Calculated properties

clean InAs(001)-(2×4)β2, reaction CBr4(g) → CBr3* + Br* (dissociative adsorption; CBr3 goes to the As atom and Br to the In atom) at a threefold atom at the trench's edge and the dimer atom that it bears (bare In and bare As), 2.96 nm² cell
functional: r²SCAN+rVV10
length of the new C-As bond in the product: 2.00 Å
length of the new Br-In bond in the product: 2.53 Å